Calculated properties

CaGaAlSe₃Te (space group P1) was studied in N12, where its calculated band gap Eg equals 2.5 eV.
W3Si2 (space group P4/mbm) was studied in vdW-DF-cx, where its DOS within ~0.2 eV of EF equals 0.492 states/eV per atom.
NbMoTe₄ (space group Amm2) (uniaxial strain ∥ [100]: -0.8%) was studied in HSE06, where its calculated band gap Eg equals 0.0 eV.
Ni₅Cu₇ (space group P3m1) (under 1.5 GPa pressure) was studied in PBEsol, where its magnetic moment equals 0.1 μB per atom.
Within PBEsol, Ru₃CuPtNi₇ (space group Pmmm) is found to have a ρ_calc of 11.55 g cm⁻³, an average nearest-neighbor distance of 2.496 Å, a cell parameter a of 3.563 Å, a b-axis lattice constant of 3.621 Å, a c-axis lattice parameter of 10.84 Å and an average Ru-site bond length (12 nearest neighbors) of 2.546 Å.
Within PBEsol, PbMgSn₃Se₂Te₃ (space group Amm2) (+1% isotropic strain within the (001) plane) (remark: doubtful: the gap is so narrow that the bands may be crossed or inverted) is found to have a calculated Eg^dir of 0.097 eV.
Within MACE-MPA-0 (machine-learned potential), CsSmO₂ (space group R3̄m) is found to have an elastic tensor component C44 of 21.44 GPa, a Poisson's ratio from the Hill-averaged bulk and shear moduli of 0.268, a polycrystalline P-wave velocity of 4.248 km s⁻¹, a S-wave velocity of the polycrystalline material of 2.393 km s⁻¹ and a Debye temperature from elastic wave velocities of 291.4 K.
CTe₂ (space group P4₂/mnm) (under 4 GPa pressure) was studied in LDA, where its calculated band gap Eg equals 0.0 eV.
C26H26S2 (space group P-1) (at 1 GPa) was studied in mTASK (remark: doubtful), where its conduction-band effective mass equals 3.71 mₑ.
Within PBEsol, Nb2V3Mo (space group R-3m) (-3% biaxial strain in the (0001) plane) is found to have a calculated band gap Eg of 0.0 eV.
Within PET-MAD-S 1.6+D3(BJ) (machine-learned potential), tetradymite-type Bi₂Te₂Se (space group R3̄m) (uniaxial strain ∥ [112̄0]: +3%) is found to have a cell volume per atom of 33 Å³/atom.
Pt₈Al (space group I4/mmm) was studied in PET-MAD-S 1.6 (machine-learned potential), where its formation energy equals -0.3 eV per atom.
CaIn₅O₈ (space group F4̄3m) was studied in HSE06, where its DOS within ~0.4 eV of EF equals 0.077 states/eV per atom.
Within r2SCAN, SrPbBi₂ (space group P4/mmm) (lattice fixed to that of SrGaBi₂) is found to have a calculated band gap Eg of 0.0 eV.
YTaN₂O (space group P4mm) was studied in WC (remark: doubtful: it relaxed to a cell whose proportions differ from the given one's by over 8%), where its hole effective mass mh* harmonically averaged over directions equals 0.402 mₑ.
Pb₂NbO₄ (space group I4/mmm) was studied in HSE06, where its DOS within ~0.2 eV of EF equals 0.317 states/eV per atom.
PbCdS₂ (space group I4̄2d) (lattice fixed to that of PbZnS₂) was studied in r2SCAN, where its calculated Eg^dir equals 1.894 eV.
Within HSE06, Mn2CoAl (space group F-43m) (remark: doubtful: it includes the strain energy of another functional's geometry) is found to have a formation energy of -0.1 eV per atom.
ScBiSe₃ (space group P1̄) was studied in SevenNet-l3i5 (machine-learned potential), where its formation energy equals -1.0 eV per atom.
Cu2CoGaSe4 (space group Fmm2) (spins parallel) was studied in LDA, where its DOS within ~0.4 eV of EF equals 0.615 states/eV per atom, its electron spin polarization in an energy window around EF equals -16.79 % and its maximum local spin moment equals 1.400 μ_B.
Within r2SCAN+rVV10, Nb₂SnReSe₈ (space group Cm) is found to have a cell volume per atom of 23 Å³/atom.
Au₂InSn (space group R3m) was studied in PBEsol, where its cell volume per atom equals 22 Å³/atom.
W2MoSi5C8 (space group R3m) was studied in PET-OMAD-S (machine-learned potential), where its bulk modulus B equals 219 GPa.
Within HISS, InTe₂ (space group P3̄m1) is found to have a Debye temperature from elastic wave velocities of 133.2 K.